DFT results

Bi1 Sb3 Se3 Te3 (Cm), neutral interstitial Te (Te_i), 30-atom supercell, elemental reference states by r2SCAN meta-GGA (remark: doubtful: it includes the strain energy of another functional's geometry) => ΔE_f 2.47 eV
Al2 Au1 (I4/mcm), neutral Al on the Au site (AlAu), 24-atom simulation cell, Au-rich chemical potentials by PET-OMAD-S (machine-learned potential) => ΔE_f 1.08 eV
Hf1 O4 Sn1 (F-43m), neutral O vacancy defect (VO), 24-atom supercell, elemental reference states by MACE-MPA-0 (machine-learned potential) => ΔE_f 4.23 eV
B2 cobalt aluminide, neutral Co vacancy defect (VCo), 32-atom simulation cell, Co-rich chemical potentials by GGA-PBE => ΔE_f 1.29 eV
Pt1 Se4 Sn1, neutral Se vacancy defect (VSe) (next to 1 Pt and 2 Sn) in a sheet, -2% equibiaxial in-plane strain on a 36-atom cell, with the pure elements as reservoirs by GGA-PBEsol => ΔE_f 1.52 eV
Hf1 N3 Ti2 (I4/mmm), neutral N vacancy defect (VN) (next to 4 Hf and 2 Ti), 30-atom supercell, elemental reference states by GGA-PBE => ΔE_f 3.11 eV
Hf2GeSiTe2 (P-4m2), neutral Si-on-Te antisite, 24-atom cell, from the pure elements by r2SCAN meta-GGA (remark: doubtful: it relaxed to a cell whose proportions differ from the given one's by over 8%) => ΔE_f 2.16 eV
As1 B1 In1 Sb1 (P3m1), neutral Sb on the As site (SbAs), 36-atom supercell, elemental reference states by MACE-MPA-0 (machine-learned potential) => ΔE_f 0.68 eV
Ge3 Si2 (R-3m), neutral Ge vacancy defect (VGe) (next to 4 Si), 30-atom simulation cell, Ge-rich chemical potentials by GGA-PBEsol => ΔE_f 3.27 eV
LiGaS2 (P3m1), neutral Ga vacancy, 36-atom cell, from the pure elements by PET-OMat-S+D3(BJ) (machine-learned potential) => ΔE_f 4.30 eV
B20 cobalt monogermanide, neutral Ge vacancy defect (VGe), 32-atom simulation cell, Co-rich chemical potentials by PET-OMat-S (machine-learned potential) => ΔE_f 0.99 eV
4H-silicon carbide, neutral C on the Si site (CSi) (site 2 of 2), 32-atom simulation cell, C-rich chemical potentials by PET-OMat-S (machine-learned potential) => ΔE_f 3.17 eV